near-interface Si_C defect in SiO2/4H-SiC(11-20), interface 1, 3.8 Å deep in SiC (4H polytype), site with Si coordination number 4 | r²SCAN (remark: one site in one model; one charge is only metastable; the same calculation in HSE06 missed its lab check) | thermodynamic transition level ε(+2/+1) relative to the 4H-SiC valence band maximum: -0.27 eV